Ni2Al3 [P-3m1], antisite disorder, long-range order parameter 0.75, where 1 is ordered and 0 random / r2SCAN on PBEsol geometries / density of states at the Fermi level 0.32 states/(eV atom) / energy above the perfect crystal 0.163 eV/atom